Calculated properties

r²SCAN run on amorphous indium gallium zinc oxide with an atomic ratio of In:Ga:Zn = 10:1:1, Ga atom (neighbours O at 1.80, 1.83 and 1.84 Å; nearest metal Ga at 3.06 Å; 1.93 Å from the defect) with the most spin in its sphere at an O vacancy (charge +1; the missing O was bonded to 2 Ga and 1 Zn; nearest metals Ga at 1.8 Å, Ga at 1.9 Å, Zn at 2.1 Å, Ga at 3.2 Å and In at 3.5 Å) (remark: a learned potential made the glass; it may ionize in a larger cell; this form is never the stable one in HSE06) finished: s contribution to the local spin moment in the PAW sphere = 0.036 electrons, α minus β p-electron population in the atom's PAW sphere = 0.054 electrons, d-orbital spin population in the atom's PAW sphere = 0.012 electrons
LAK on r2SCAN geometries run on amorphous indium gallium zinc oxide with an atomic ratio of In:Ga:Zn = 1:3:2, Ga atom (neighbours O at 1.85, 1.88, 1.88 and 1.94 Å; nearest metal Ga at 2.89 Å; 2.43 Å from the defect) at interstitial H (charge 0; as H on metal; nearest metals Zn at 1.8 Å, Ga at 2.4 Å, Ga at 2.6 Å, Ga at 3.1 Å and Ga at 3.3 Å) (remark: a learned potential made the glass; this form is never the stable one in HSE06) finished: s contribution to the local spin moment in the PAW sphere = -0.002 electrons, α minus β p-electron population in the atom's PAW sphere = -0.002 electrons, d-orbital spin population in the atom's PAW sphere = 0.003 electrons
HSE06 on r2SCAN geometries run on amorphous InGaZnO4 (cooled at 3 K/ps), H atom (neighbours Zn at 2.21 Å (which has 4 O); nearest O at 2.52 and 2.57 Å; H at 0.767 Å) at an O vacancy holding two H (charge +1; as H2; the missing O was bonded to 1 In, 1 Ga and 1 Zn; nearest metals In at 2.1 Å, Zn at 2.4 Å, Zn at 2.9 Å, Ga at 3.0 Å and Ga at 3.2 Å) (remark: a learned potential made the glass; it may ionize in a larger cell; this form is never the stable one in HSE06) finished: s contribution to the local spin moment in the PAW sphere = 0.028 electrons
HSE06 on r2SCAN geometries run on amorphous indium gallium zinc oxide with an atomic ratio of In:Ga:Zn = 1:4:1, O atom (neighbours Ga at 1.82 Å (which has 3 O), Zn at 1.88 Å (4 O), Zn at 1.94 Å (4 O); 2.67 Å from the defect) at an O vacancy (charge +1; the missing O was bonded to 3 Ga; nearest metals Ga at 1.8 Å, Ga at 2.0 Å, Ga at 2.2 Å, Zn at 2.9 Å and Ga at 2.9 Å) (remark: a learned potential made the glass; it may ionize in a larger cell; this form is never the stable one in HSE06) finished: s contribution to the local spin moment in the PAW sphere = 0.007 electrons, α minus β p-electron population in the atom's PAW sphere = 0.077 electrons
HSE06 on r2SCAN geometries run on amorphous oxide of Ga and Zn in the atomic ratio 1:5, Zn atom (neighbours O at 1.94, 1.95, 2.00 and 2.08 Å; nearest metal Ga at 2.84 Å; 4.69 Å from the defect) at an O vacancy (charge +1; the missing O was bonded to 1 Ga and 3 Zn; nearest metals Ga at 1.7 Å, Zn at 1.9 Å, Zn at 2.5 Å, Zn at 2.7 Å and Ga at 3.2 Å) (remark: a learned potential made the glass; this form is never the stable one in HSE06) finished: s contribution to the local spin moment in the PAW sphere = 0.001 electrons, α minus β p-electron population in the atom's PAW sphere = 0.001 electrons, d-orbital spin population in the atom's PAW sphere = 0.001 electrons
HSE06 on r2SCAN geometries run on amorphous indium gallium zinc oxide with an atomic ratio of In:Ga:Zn = 3:2:1, In atom (neighbours O at 2.11, 2.12, 2.12 and 2.18 Å; nearest metal In at 3.17 Å; 3.79 Å from the defect) at an O vacancy holding one H (charge 0; as H on metal; the missing O was bonded to 1 In, 1 Ga and 1 Zn; nearest metals Zn at 1.9 Å, Ga at 1.9 Å, In at 2.2 Å, Ga at 3.3 Å and Ga at 3.8 Å) (remark: a learned potential made the glass; this form is never the stable one in HSE06) finished: s contribution to the local spin moment in the PAW sphere = 0.067 electrons, α minus β p-electron population in the atom's PAW sphere = 0.040 electrons, d-orbital spin population in the atom's PAW sphere = 0.010 electrons
r²SCAN run on amorphous oxide of In and Zn in the atomic ratio 1:1, H atom (neighbours Zn at 1.77 Å (which has 4 O), In at 1.84 Å (4 O); nearest O at 2.38 and 2.39 Å) at an O vacancy holding one H (charge 0; as H on metal; the missing O was bonded to 2 In and 2 Zn; nearest metals In at 2.0 Å, Zn at 2.1 Å, In at 2.2 Å, Zn at 2.3 Å and Zn at 3.0 Å) (remark: a learned potential made the glass; it may ionize in a larger cell; this form is never the stable one in HSE06) finished: s contribution to the local spin moment in the PAW sphere = 0.006 electrons
LAK on r2SCAN geometries run on amorphous oxide of In and Ga in the atomic ratio 1:1, In atom (neighbours O at 2.11, 2.12, 2.24, 2.25, 2.25, 2.41 and 2.52 Å; nearest metal Ga at 3.01 Å; 4.79 Å from the defect) at an O vacancy (charge +1; the missing O was bonded to 3 In and 1 Ga; nearest metals In at 2.1 Å, In at 2.2 Å, In at 2.5 Å, Ga at 3.2 Å and Ga at 3.2 Å) (remark: a learned potential made the glass; this form is never the stable one in HSE06) finished: s contribution to the local spin moment in the PAW sphere = 0.005 electrons, α minus β p-electron population in the atom's PAW sphere = 0.002 electrons, d-orbital spin population in the atom's PAW sphere = 0.000 electrons
LAK on r2SCAN geometries run on amorphous indium gallium zinc oxide with an atomic ratio of In:Ga:Zn = 1:1:2, O atom (neighbours Zn at 1.99 Å (which has 4 O), Zn at 2.06 Å (4 O), In at 2.10 Å (5 O), In at 2.12 Å (4 O); 2.98 Å from the defect) at an O vacancy holding one H (charge 0; as H on metal; the missing O was bonded to 1 In and 3 Zn; nearest metals Zn at 1.7 Å, In at 1.9 Å, Zn at 2.1 Å, Zn at 2.6 Å and Zn at 3.5 Å) (remark: a learned potential made the glass; it may ionize in a larger cell; this form is never the stable one in HSE06) finished: s contribution to the local spin moment in the PAW sphere = 0.006 electrons, α minus β p-electron population in the atom's PAW sphere = 0.045 electrons
r²SCAN run on amorphous indium gallium zinc oxide with an atomic ratio of In:Ga:Zn = 5:1:3, Zn atom (neighbours O at 1.91, 1.98, 1.99 and 2.32 Å; nearest metal Ga at 2.91 Å; 4.74 Å from the defect) at an O vacancy holding one H (charge 0; as H on metal; the missing O was bonded to 2 In, 1 Ga and 1 Zn; nearest metals In at 2.0 Å, In at 2.0 Å, In at 2.6 Å, In at 3.3 Å and Ga at 3.5 Å) (remark: a learned potential made the glass; the structure isn't a minimum in HSE06; it may ionize in a larger cell; this form is never the stable one in HSE06) finished: s contribution to the local spin moment in the PAW sphere = 0.009 electrons, α minus β p-electron population in the atom's PAW sphere = 0.004 electrons, d-orbital spin population in the atom's PAW sphere = -0.001 electrons
r²SCAN run on amorphous indium gallium zinc oxide with an atomic ratio of In:Ga:Zn = 4:2:3, In atom (neighbours O at 2.08, 2.08, 2.10, 2.14 and 2.22 Å; nearest metal Zn at 2.97 Å; 3.18 Å from the defect) at interstitial H (charge 0; as H on metal; nearest metals Zn at 1.7 Å, In at 2.4 Å, Zn at 3.0 Å, In at 3.2 Å and Zn at 3.2 Å) (remark: a learned potential made the glass; the structure isn't a minimum in HSE06; this form is never the stable one in HSE06) finished: s contribution to the local spin moment in the PAW sphere = -0.001 electrons, α minus β p-electron population in the atom's PAW sphere = -0.001 electrons, d-orbital spin population in the atom's PAW sphere = 0.000 electrons
LAK on r2SCAN geometries run on amorphous Ga2O3 (a-Ga2O3), O atom (neighbours Ga at 1.83 Å (which has 4 O), Ga at 1.93 Å (5 O), Ga at 1.96 Å (4 O); 1.99 Å from the defect) at an O vacancy (charge +1; the missing O was bonded to 3 Ga; nearest metals Ga at 1.6 Å, Ga at 1.9 Å, Ga at 2.3 Å, Ga at 3.0 Å and Ga at 3.7 Å) (remark: a learned potential made the glass; this form is never the stable one in HSE06) finished: s contribution to the local spin moment in the PAW sphere = 0.008 electrons, α minus β p-electron population in the atom's PAW sphere = 0.054 electrons
LAK on r2SCAN geometries run on amorphous indium gallium zinc oxide with an atomic ratio of In:Ga:Zn = 1:3:6, Ga atom (neighbours O at 1.83, 1.85 and 1.87 Å; nearest metal Zn at 3.01 Å; 1.8 Å from the defect) with the most spin in its sphere at an O vacancy (charge +1; the missing O was bonded to 1 Ga and 3 Zn; nearest metals Zn at 1.8 Å, Ga at 1.8 Å, Zn at 2.4 Å, Zn at 2.7 Å and Zn at 3.3 Å) (remark: a learned potential made the glass; this form is never the stable one in HSE06) finished: s contribution to the local spin moment in the PAW sphere = 0.076 electrons, α minus β p-electron population in the atom's PAW sphere = 0.093 electrons, d-orbital spin population in the atom's PAW sphere = 0.006 electrons
LAK on r2SCAN geometries run on amorphous oxide of Ga and Zn in the atomic ratio 1:1, Ga atom (neighbours O at 1.75, 1.83 and 1.83 Å; nearest metal Zn at 2.66 Å; 2.08 Å from the defect) at an O vacancy holding one H (charge 0; as H on metal; the missing O was bonded to 2 Ga and 2 Zn; nearest metals Zn at 1.9 Å, Ga at 2.1 Å, Ga at 2.1 Å, Zn at 2.3 Å and Zn at 3.2 Å) (remark: a learned potential made the glass; this form is never the stable one in HSE06) finished: s contribution to the local spin moment in the PAW sphere = 0.022 electrons, α minus β p-electron population in the atom's PAW sphere = 0.066 electrons, d-orbital spin population in the atom's PAW sphere = 0.020 electrons
r²SCAN run on amorphous indium gallium zinc oxide with an atomic ratio of In:Ga:Zn = 3:1:1, O atom (neighbours Ga at 1.97 Å (which has 5 O), Zn at 1.98 Å (4 O), Zn at 2.10 Å (5 O), In at 2.15 Å (4 O); 3.22 Å from the defect) at an O vacancy holding one H (charge 0; as H on metal; the missing O was bonded to 3 In; nearest metals In at 1.9 Å, In at 2.1 Å, In at 2.5 Å, Zn at 2.6 Å and In at 3.6 Å) (remark: a learned potential made the glass; this form is never the stable one in HSE06) finished: s contribution to the local spin moment in the PAW sphere = 0.004 electrons, α minus β p-electron population in the atom's PAW sphere = 0.083 electrons
r²SCAN run on amorphous indium gallium zinc oxide with an atomic ratio of In:Ga:Zn = 2:2:1, Ga atom (neighbours O at 1.80, 1.91, 2.02, 2.03 and 2.04 Å; nearest metal Ga at 2.82 Å; 3.0 Å from the defect) at interstitial H (charge 0; as H on metal; nearest metals Zn at 2.0 Å, Zn at 2.1 Å, Ga at 2.8 Å, Zn at 2.9 Å and Ga at 3.0 Å) (remark: a learned potential made the glass; this form is never the stable one in HSE06) finished: s contribution to the local spin moment in the PAW sphere = -0.001 electrons, α minus β p-electron population in the atom's PAW sphere = -0.001 electrons, d-orbital spin population in the atom's PAW sphere = 0.001 electrons